Simulation summary

[HSE06] Na3Sc2SbS6 (C2/m): theoretical band gap = 2.57 eV
[r2SCAN with spin–orbit coupling] MoFe2P12 (Pbcn): energy separation of the spin-split valence bands = 0.00 meV, α (VB spin splitting) = 0.00 eV Å, spin splitting of the conduction band = 0.00 meV, k-linear conduction-band spin-splitting coefficient = 0.00 eV Å
[r2SCAN+U shifted to the HSE06 gap] NiSiO3 (No. 15): direct absorption onset at α = 1 μm⁻¹ = 5.31 eV, theoretical energy difference ΔE (absorption onset minus band gap) = 0.43 eV, direct absorption onset at α = 10 μm⁻¹ = 6.13 eV, α at 589 nm (direct transitions only) = 0.00 per μm, ideal solar cell efficiency for a 0.5 μm thick absorber with direct absorption only = 0.0 %
[r2SCAN] Sr2Ag2Al3 (C2/m): L* = 79, a* value = 3, b* value = 2, C* (CIELAB color) = 3